Calculations on the band of the bend of OH bonded to Si (mixed with the Si-O stretch of OH bonded to Si; motion of the slab's own bonds; the lower in wavenumber of 2 such; 3 modes per cell) at the reacting site after the step B-O-H* + HfCl4 → B-O-HfCl3* + HCl (earlier: BCl3 binds at O-H and loses Cl as HCl, then H2O replaces the grafted group's Cl with OH, releasing HCl (twice)) on α-cristobalite SiO2(101) with 4.9 single silanols per nm² (1.6 nm² cell) with r2SCAN+rVV10 (remark: such values missed their lab check in r2SCAN+rVV10; the product may have lower forms) yield a harmonic wavenumber of the lowest mode in the band of 860 cm-1, a highest harmonic normal-mode frequency within the band of 895 cm-1, a harmonic wavenumber for polarization perpendicular to the surface of 892 cm-1 and a harmonic vibrational wavenumber for polarisation in the surface plane of 876 cm-1.
With harmonic transition-state theory on rev-vdW-DF2, we obtain for the reaction Si2Cl6* → SiCl2SiCl3* + Cl* on Ni-terminated δ-Ni2Si(100) (axes b < a < c) precovered with 3.8 Cl per nm² (1.05 nm² cell) (remark: this method missed its lab check on clean surfaces' barriers; the layer rearranges into a higher form than its reference, and a lower one may exist; any barrier to entering the layer is left out; DFT didn't follow the whole path; may be too fast, as any rise to the separated fragments isn't counted) a log10 of the unblocked reaction probability per gas-surface encounter at 300 °C (no blocking by the layer) of -0.4.
With PBEsol ΔSCF on r2SCAN+rVV10 geometries, we obtain for a Si atom (in H2ISi; bonded to 2 H and I, and to F of the surface) of reacted SiH2I2 (split into FH2ISi (with F from the slab, with no bond to the surface) and I (on Si)) on (2×1)-reconstructed Si(100) surface with each dimer atom capped by one F (surface coverage 0.85 nm⁻²) (remark: not checked against measurements; other products may be lower) a Si 2p3/2 core-level shift relative to Si bonded to 2 H and 2 I in gas-phase SiH2I2 of -0.18 eV.
Calculations on the etch step *Zr + *OH + HF(g) + HF(g) → *Zr-F + HF(g) + H2O(g) (HF turning OH into H2O, with a second HF as the proton's relay) on m-ZrO2(001) with a bridging OH density of 7.5 nm⁻² (supercell cross-section 1.07 nm²) with RPBE//r2SCAN+rVV10 (remark: not checked against measurements; a better way to the gas may need less) yield an E(both gaseous products desorbed) − E(both adsorbed) of 0.74 eV.
Calculations on ordered C-for-Al substitution (1 per 8 Al sites) in Al1 N1 [P6_3mc] (wurtzite structure, neutral Al7CN8 supercell, space group Cm) with r2SCAN meta-GGA yield a mean a-axis lattice parameter in terms of the host cell of 3.106 angstrom, a ⟨b⟩ of the host's cell of 3.047 angstrom, a mean cell parameter c, normalised to the host cell of 4.875 angstrom, a mean interaxial angle β of the host cell of 87.85 deg, a γ, host cell mean of 119.38 deg and a local magnetic moment on C of 0.50 Bohr magnetons.
With LAK on r2SCAN geometries, we obtain for bulk SiGe (F-43m) in which 3.12% of the silicon sites are occupied by manganese (impurity density 7.3×10²⁰ cm⁻³) (long-range-ordered alloy, regularly spaced neutral dopants, constrained to the pristine r2SCAN cell, no SO coupling) (remark: not checked against measurements; its carriers are neither clearly free nor bound; the valence band edge is ill-defined) a minority-channel Mn d-level centroid in the conduction band, E − E_VBM of 1.84 eV, an E_min − E_VBM of the minority-spin Mn d level in the conduction band of 1.39 eV, a highest energy of the minority-spin Mn d-like states in the conduction band above the top of the valence band of 2.57 eV, an occupancy f of the Mn-d level in the CB (minority spin) of 0.0 % and a fraction of the minority-spin Mn d conduction-band state localized on Mn of 48 %.
Calculations on substitutional erbium on the zirconium site in ordered Hf0.5Zr0.5O2 [P2_1] (ordered alloy, chemical potentials referenced to the elemental phases) with r2SCAN with HSE06 band edges (remark: the guest's 4f shell is frozen; not checked against measurements) yield an E_form (E_F at midgap) of 0.58 eV and a most stable charge state with the Fermi level at midgap of -1 e.
With PBEsol on HSE06 geometries, we obtain for Si on C's site (charge +1; spin moment 1 μB; 0.4 Å into the 4H-SiC from the interface at the C face (000-1) of 4H-SiC; nearest its centre are Si at 0.0 Å, Si at 2.2 Å and Si at 2.2 Å) in a stack of SiO2/4H-SiC structure with polar interfaces (remark: atoms' shifts narrowly missed their lab check; one small model of the interface) a defect-induced chemical shift of the carbon 1s binding energy (initial state, one atom, lower-valued of 2 environments at 3.1 Å from the defect centre) of 0.81 eV, an initial-state C 1s core-electron binding energy shift (ΔCEBE) induced by the defect on one atom lying 3.1 Å from its centre, the higher in value of 2 classes at that radius of 0.87 eV, a change in initial-state O 1s binding energy caused by the defect at one atom 3.1 Å from its centre of 0.70 eV, a defect-induced initial-state C 1s core-level shift averaged over 2 atoms at 3.2 Å from the defect centre, 3rd highest of the 3 groups at that distance of 0.42 eV, an initial-state C 1s core-electron binding energy shift (ΔCEBE) induced by the defect on one atom lying 3.2 Å from its centre, the 2nd of 3 classes at that radius from highest to lowest value of 0.47 eV and an initial-state C 1s BE shift due to the defect for the atom with the highest of 3 distinct values 3.2 Å from its center of 0.69 eV.